{"formula": "amorphous AlOF", "case": "ligand transfer F* + HI → I* + HF, which hands I to a top Al atom (originally bonded to 4 F and 2 O), 1.39 nm² cell", "xc": "RPBE//r2SCAN+rVV10", "remark": "r2SCAN+rVV10 missed its lab check on barriers; a higher saddle may lie on the way; a lower path may exist; one site of one small amorphous model; the barrier may be largely the molecule's release from another site; the starting site has a lower form", "Ea from the adsorbed state [eV]": 1.04, "energy of the TS referenced to the separated reactants [eV]": 0.98, "backward barrier from the adsorbed product state [eV]": 0.01, "overall barrier including desorption (largest rise from any state to a later one) [eV]": 1.04}
{"formula": "single Mn atom adsorbed at the B step edge (triangular microfacet) of Os(0001)", "xc": "transition-state theory on r2SCAN+rVV10", "remark": "this method missed its lab check on barriers", "hopping rate per path for step descent at 25 °C [s⁻¹]": 850, "hopping rate per path for step descent at 100 °C [s⁻¹]": 68000, "hopping rate per path for step descent at 250 °C [s⁻¹]": 1e+07, "hopping rate per path for step descent at 400 °C [s⁻¹]": 1.6e+08}
{"formula": "initially unpassivated cubic TaN(100) with hydrogen adsorbed to an areal density of 1.3 atoms/nm²", "case": "removal of one surface atom as TaH(g), 0.77 nm^2 surface supercell", "xc": "r2SCAN+rVV10", "remark": "not checked against measurements; an upper bound; the starting surface has a lower form", "ΔE_rem (minimum over sites found, any ligands supplied by the surface) [eV]": 8.95}
{"formula": "V_O + F near the interface of a-La₂O₃ on a-HfO₂", "case": "0.5 Å deep in a-HfO₂, measured from interface 1", "xc": "r2SCAN", "remark": "one site in one model; a lower structure may be missing; not checked against measurements", "binding energy Eb referenced to an isolated F atom, positive for a bound state, for the Fermi level at the valence band maximum of amorphous La₂O₃ [eV]": 4.17, "F binding energy with EF at midgap of a-La₂O₃ (free-atom reference, positive = bound) [eV]": 6.04}
{"formula": "reconstructed bare β-Ga₂O₃(010)", "case": "recoil ejection of O from the surface, O recoil at polar 50° from the outward normal, random open azimuth, O outermost with 2 bonds to surface Ga atoms, 1.37 nm² slab cell, 0 K", "xc": "r2SCAN+rVV10 on r2SCAN geometries", "remark": "not checked against measurements", "rigid dissociation energy for loss of neutral O (no atoms relaxed) [eV]": 6.38}
{"formula": "Si(100)-(2×1), with one OH and one H on each dimer, and every OH on the same side of the row", "case": "band of the twist of CH2 bonded to C and N (the higher in wavenumber of 2 such; 2 modes per cell) at the reacting site after the step O-H* + Hf(NEtMe)4 → O-Hf(NEtMe)3* + HNEtMe, 1.2 nm² cell", "xc": "r2SCAN+rVV10", "remark": "not checked against measurements; the product may have lower forms", "per-cell infrared absorption intensity for light polarized normal to the surface [km/mol]": 6.7}
{"formula": "non-crystalline Ga-Zn oxide of metal composition Ga:Zn = 2:1", "case": "Zn atom (bonded to 4 O; 3.49 Å from the defect) at an O vacancy holding two H (charge 0; as two H on metals; the missing O was bonded to 3 Ga; nearest metals Ga at 1.8 Å, Ga at 2.1 Å, Ga at 2.2 Å, Zn at 3.4 Å and Ga at 3.5 Å)", "xc": "HSE06 on r2SCAN geometries", "remark": "such values missed their lab check; a learned potential made the glass", "⁶⁷Zn quadrupole coupling C_Q (eQV_zz/h) [MHz]": -16.1}
{"formula": "Al(CH₃)₃* → Al(CH₃)₂* + CH₃* on Al-terminated Al₃Ti(110) with 3.6 CH₃CH(CH₃)O nm⁻² preadsorbed", "case": "cell cross-section 1.4 nm^2", "xc": "optB88-vdW//rev-vdW-DF2", "remark": "this method puts whole depositions too far uphill; an adsorbed state may be short-lived; the layer rearranges into a higher form than its reference, and a lower one may exist", "reaction energy E_rxn, non-interacting separate adsorbates [eV]": -0.43}
{"formula": "HfB2", "sg": "P6/mmm", "case": "Re migration by the interstitial mechanism", "xc": "r2SCAN", "μ(Re) at the transition state [Bohr magnetons]": 0, "V_rel (saddle point) [Å3]": 32.3, "closest Re-B contact in the saddle-point configuration [Å]": 1.91, "closest Re-Hf contact in the saddle-point configuration [Å]": 2.35}
{"formula": "non-crystalline Ga-Zn oxide of metal composition Ga:Zn = 1:1", "case": "O atom (bonded to 4 Zn; 2.62 Å from the defect) at interstitial H (charge -1; as H on metal; nearest metals Zn at 1.7 Å, Zn at 1.8 Å, Zn at 2.3 Å, Zn at 2.4 Å and Zn at 2.7 Å)", "xc": "r2SCAN", "remark": "not checked against measurements; a learned potential made the glass; usually not the lowest form at this charge; includes a lasting rearrangement of the glass; without the cell's charged background, about 0.2 eV higher per unit of positive charge; with the core hole its sign may differ", "initial-state O 1s core-level shift (CLS) from the mean O binding energy in the defect-free film [eV]": -0.47, "ΔEB(O 1s, initial state) with respect to the same site in the defect-free cell [eV]": -0.15}
{"formula": "SiCl3N(CH3)2 adsorbed on Si/Ti-terminated Ti5Si3(0001)", "xc": "rev-vdW-DF2", "remark": "this method missed its lab check on binding energies; the program warned about an electronic state; some starts fell apart, so it may be short-lived", "harmonic-oscillator adsorption free energy at 10 Pa, 200 °C [eV]": 0.37, "harmonic-oscillator adsorption free energy at 10 Pa, 300 °C [eV]": 0.66, "harmonic-oscillator adsorption free energy at 10 Pa, 400 °C [eV]": 0.95}
{"formula": "hexagonal La₂O₃", "sg": "P3̄m1", "case": "Al(La)-N(O) associate, charge +2, at a 4-fold site of O, C1 symmetry, local vibrational mode: the 2nd highest of 5", "xc": "r2SCAN", "remark": "its lab check passed, but had no case like this", "harmonic vibrational wavenumber [cm-1]": 725}
{"formula": "wurtzite AlN alloyed with Be and Si at 4.17% and 4.17% of the cation sites, respectively", "case": "fully relaxed, one Al₄₄Be₂Si₂N₄₈ SQS, uniform switching through the layered hexagonal (P6_3/mmc) structure", "xc": "r2SCAN+rVV10", "volume per cation at the transition state [Å3]": 19.21, "ratio of lattice constants c/a at the transition state": 1.290, "computed band-gap energy (at the transition state) [eV]": 3.88}
{"formula": "Sb cluster with 2 atoms on Co(0001)", "case": "lowest-energy structure lying parallel to the surface", "xc": "RPBE", "d_min(Sb-Sb) in the cluster [Å]": 3.15, "shortest bond length to surface Co [Å]": 2.56, "cluster charge by Bader (QTAIM) partitioning [e]": 0.15, "cluster net spin magnetic moment from Hirshfeld analysis [Bohr magnetons]": 0.2, "binding energy of the cluster to the surface, relative to the free cluster in the same frozen geometry (positive if bound) [eV]": 5.13}
{"formula": "N(CH3)2 adsorbed on Si-terminated tetragonal MoSi2(112) precovered with 1.2 N(CH3)2 per nm²", "case": "cell cross-section 1.65 nm^2", "xc": "rev-vdW-DF2", "Bader charge on the adsorbate (net) [e]": -0.74, "change in work function due to adsorption [eV]": -0.15, "harmonic ν_max of the adsorbate [cm-1]": 3002}
{"formula": "glassy Hf₂Si₂O₅N₂", "case": "reaction Si-O + HBr → Si-Br + H-O of one molecule with one Si-O bond, attack on Si in one SiO4 unit, breaking a representative 1.59 Å bond to the O that bridges 1 Si and 1 Hf at 129°", "xc": "r2SCAN+rVV10", "remark": "this method missed its lab check on reaction energies; a learned potential made the glass; other bonds change too; the search is unsure in glasses with a metal; the molecule splits at another bond first; the attacked bond doesn't fully break", "net reaction energy E_rxn (reference: molecule in vacuum and empty glass matrix, negative values favorable) [eV]": 0.68}